DFT-r2SCAN run on Al2TeO6 (P-31m), (11-20) surface finished: surface energy = 1.6 J/m²